Calculated properties

* zinc blende Si$_{0.5}$Ge$_{0.5}$ (space group F-43m, cubic): DFT-PBE energy of mixing from Si and Ge in the Fd-3m structure 26.30 meV/atom